Computed values

| Compound | Symmetry | System | Method | Remark | γ_surf [J/m²] |
|---|---|---|---|---|---|
| FeAs4 | C2/m | (001) surface, 13.9 Å film | DFT-PBEsol | - | 1.3 |
| (010)-oriented Sc6IrAg5 surface | Cmmm | film thickness 14.3 Å | PET-OMAD-S (machine-learned potential) | - | 1.1 |
| (001)-oriented UPb2TeO8 surface | P21/c | film thickness 11.9 Å | DFT-r2SCAN | - | 0.6 |
| (101)-oriented BaPbCl4 surface | P4/mmm | film thickness 16.3 Å | DFT (LDA) | doubtful: it includes the strain energy of another functional's geometry | 0.3 |
| (110)-oriented Ca3MgIn4 surface | P4/mmm | film thickness 13.1 Å | DFT (LDA) | doubtful: it includes the strain energy of another functional's geometry | 0.7 |
| V3Mo4 | I4/mmm | (100) surface, 6.1 Å film | BEEF-vdW | doubtful: it includes the strain energy of another functional's geometry | 3.3 |
| (100)-oriented BaAg2SiS2Te2 surface | C2 | film thickness 7.1 Å | r2SCAN+SOC | doubtful: it includes the strain energy of another functional's geometry | 0.2 |
| Mg2YPd4Al | R-3m | (11-20) surface, 11.3 Å film | DFT-HSE06 | doubtful: it includes the strain energy of another functional's geometry | 1.1 |
| (100)-oriented BaZnBiSb surface | I4/mmm | film thickness 11.3 Å | DFT-HSE06 | doubtful: it includes the strain energy of another functional's geometry | 0.6 |
| In2Te3 (indium(III) telluride) | R-3c | (0001) face, film thickness 10.0 Å | DFT-PBEsol | doubtful: the cells may differ in a second way, such as a distortion that only some of them made, so their differences needn't come from the stated change | 0.0 |
| In4AlPAs4 | I-4m2 | (100) surface, 6.3 Å film | DFT (LDA) | doubtful: it includes the strain energy of another functional's geometry | 0.8 |
| (010)-oriented AuSn4Sb3 surface | Pmn21 | film thickness 8.0 Å | DFT-PBEsol | - | 0.4 |